Simulation summary

| crystal | system | theory | remark | binding energy Eb of the hafnium 4f7/2 level with respect to the vacuum level of the surface without adsorbates (calibrated to one measured line) [eV] |
|---|---|---|---|---|
| OH-terminated m-HfO2(-111) (terminal OH: 2.3 nm⁻², bridging OH: 2.3 nm⁻²) | surface Hf atom (bonded to 6 O; 1.5 Å below the adsorbate-free surface's top heavy atom) beside the adsorbed product of the step O-H* + (O)2Hf(C5H5)(NMe2)* → (O)3Hf(C5H5)* + HNMe2 (earlier: HfCp(NMe2)3 binds at O-H and loses NMe2 as HNMe2, then the grafted group loses NMe2 as HNMe2 to another O-H), adsorbate coverage of 0.76 per nm² | r²SCAN ΔSCF on r²SCAN+rVV10 geometries | its lab check passed, but had no case like this; its calibration, in a metal, may not carry over; the product may have lower forms; less sure for a transition metal in a compound | 21.73 |